DFT-r2SCAN run on TaNb12Rh3 (Pmmm) finished: minimum Nb–Nb interatomic distance = 2.50 angstrom, closest Nb–Rh contact distance = 2.87 angstrom, closest Ta–Nb contact distance = 2.90 angstrom
r2SCAN+U run on BaLa2CrO5 (#71) finished: net magnetic moment μ = 0.00 μB/atom
DFT-HSE06 run on C14H14CuN8O12 (#2) finished: maximum absolute local magnetic moment on Cu (atomic-sphere integration) = 0.78 μB
r2SCAN+rVV10 run on Rb3Y2ZrS6 (#12) finished: Rb 4p PDOS per atom integrated over occupied states = 6.0, Rb 4p-band center vs. EF (occupied states) = -12.79 eV, Y 4d PDOS per atom integrated over occupied states = 1.8, Zr 4d PDOS per atom integrated over occupied states = 2.6, S 3p PDOS per atom integrated over occupied states = 4.9, S 3p-band center vs. EF (occupied states) = -4.23 eV
DFT-r2SCAN run on Cs2KGdF6 (I4/m) finished: mean Bader basin volume V_Bader of Cs = 36.8 Å³, mean Bader basin volume V_Bader of K = 18.7 Å³, mean Bader basin volume V_Bader of Gd = 14.4 Å³, mean Bader basin volume V_Bader of F = 17.9 Å³
DFT-r2SCAN run on LiNbRhIn (#216) finished: energy separation ΔE to the next valence band = 1.74 eV
r2SCAN+U+rVV10 run on K2Mn2Br7 (#2) finished: average QTAIM charge of K = 0.87 e, average QTAIM charge of Mn = 1.37 e, average QTAIM charge of Br = -0.64 e
r2SCAN+rVV10 run on C15H17N5O2 (#2) finished: C 2p PDOS per atom integrated over occupied states = 2.7, DOS-weighted average of E − E_VBM over occupied C 2p states = -4.73 eV, H 1s PDOS per atom integrated over occupied states = 0.7, DOS-weighted average of E − E_VBM over occupied H 1s states = -4.90 eV, O 2p PDOS per atom integrated over occupied states = 4.4, DOS-weighted average of E − E_VBM over occupied O 2p states = -3.77 eV
r2SCAN+rVV10 run on CsKCa2As2 (#99) finished: electron effective mass for density of states calculations = 0.28 mₑ, effective density of states in the conduction band at 300 K = 3.6e+18 per cm³, CB1–CB2 separation = 0.53 eV, hole effective mass = 1.0 mₑ, hole DOS effective mass = 1.2 mₑ, effective density of states for holes at T = 300 K = 3.2e+19 per cm³
DFT-r2SCAN run on RaRuTeO6 (#149) finished: hole eff. mass (ab plane) = 1.7 mₑ
DFT-r2SCAN run on PdSeO4 (C2/c) finished: effective mass of holes in the c direction = 3.6 mₑ, b-axis hole effective mass = 6.8 mₑ, hole effective mass along a* = 12 mₑ
DFT-HSE06 run on Ba3YScS6 (#167) finished: calculated direct band gap = 3.09 eV, calculated Eg^SOC = 3.00 eV